Calculated properties

At the DFT-HSE06 level, Hg<sub>2</sub>LiBr<sub>5</sub> [Cm, #8] shows a calculated minimum direct energy gap of 3.20 eV.
At the r2SCAN+U+rVV10 level, BaCaCo2O5 [P4/nbm] shows a magnetization M of 0.00 μ_B/atom.
At the PBEsol+U+V level, MnCuSeI [P4/nmm, #129] (element: Mn) shows an average Hubbard interaction ⟨U⟩ by the linear-response (LR) method of 5.20 eV, an average intersite interaction V with the ligands from linear-response theory of 0.13 eV and a PBEsol+U+V d-orbital weight at the VBM of 50 %.
At the diffusion Monte Carlo on cohesion (with LDA's fixed nodes) level, B1 BaSe shows a DMC cohesive energy of 4.68 eV/atom. When it is measured, the cohesive energy is 191 kcal/mol (298 K).
According to r2SCAN+rVV10, Sb<sub>4</sub>SeS<sub>5</sub> [P1, #1] has an energy above the convex hull of competing phases of 45 meV/atom.
At the DFT-r2SCAN level, OsO<sub>3</sub> [Fd-3m, #227] shows an E<sub>f</sub> of -0.96 eV/atom.
According to DFT-PBE, Ir<sub>3</sub>Lu [Pm-3m, #221] has a magnetization M of 0.00 μ_B/atom.
According to DFT-r2SCAN, WHgCa<sub>2</sub>O<sub>6</sub> [P2<sub>1</sub>/c, #14] has a bulk modulus of 116 GPa.